| Crystal | Space group | System | Functional | Remark | Result |
|---|---|---|---|---|---|
| Sc3IrO | Cmcm | neutral V_Sc center (15-fold site), simulation box of 30 atoms | HSE06 hybrid DFT | - | density of states within about 0.4 eV of the Fermi level 0.475 states/eV per atom |
| Ba3Sr5Ca2Zn2 | Imm2 | - | DFT (PBEsol) | - | density of states within about 0.4 eV of the Fermi level 1.198 states/eV per atom; shear modulus (Hill average) 9.65 GPa; Young's modulus (Hill average) 23.88 GPa; highest zone-centre vibration of the computed cell 132.2 cm⁻¹; energy of mixing from Ba4CaZn and Sr4CaZn in the P4/mmm structure -4.785 meV/atom; Poisson's ratio (Hill average) 0.237 |
| CuMn2S4 | Fd-3m | N_S center, with 12.5% nitrogen | GAM | - | density of states within about 0.4 eV of the Fermi level 0.386 states/eV per atom; spin polarisation near the Fermi level 40.99 %; net spin moment of the cell 12.82 μB; largest spin moment on one atom 3.388 μB |
| HfAuAl | P-6m2 | neutral Au_Hf center, simulation box of 36 atoms | TM | - | density of states within about 0.4 eV of the Fermi level 0.502 states/eV per atom |
| Pd9Cu2Bi | P4/mmm | neutral Bi_Cu center, simulation box of 24 atoms | HSE06 hybrid DFT | - | density of states within about 0.4 eV of the Fermi level 0.515 states/eV per atom |
| Ba3Ag8Ga3 | P-1 | La_Ba center (17-fold site), sublattice concentration 1/6 | HSE06 hybrid DFT | - | density of states within about 0.4 eV of the Fermi level 0.421 states/eV per atom |
| HfZrAu2 | P4mm | neutral Hf_Zr center, simulation box of 32 atoms | r2SCAN meta-GGA | - | density of states within about 0.4 eV of the Fermi level 0.478 states/eV per atom |
| InBiSb | P63/mmc | - | r2SCAN meta-GGA | - | density of states within about 0.4 eV of the Fermi level 0.511 states/eV per atom |
| Ti2GaN | P63/mmc | Bi_Ga center, sublattice concentration 1/8 | r²SCAN+SOC | - | density of states within about 0.4 eV of the Fermi level 0.452 states/eV per atom |
| Rh4Co5 | I4/mmm | - | r²SCAN+rVV10 | - | density of states within about 0.4 eV of the Fermi level 0.910 states/eV per atom; spin polarisation near the Fermi level -44.33 %; largest spin moment on one atom 2.143 μB |
| TiCuAl2 | R-3m | Zn_Cu center (next to 6 Cu and 6 Ti), sublattice concentration 1/8 | HISS | doubtful: the average over energy may be far from the value at the Fermi level itself, and can even change the other way | density of states within about 0.4 eV of the Fermi level 0.547 states/eV per atom |
| TaWSSe3 | P-3m1 | - | HSE06 hybrid DFT | - | density of states within about 0.4 eV of the Fermi level 0.274 states/eV per atom |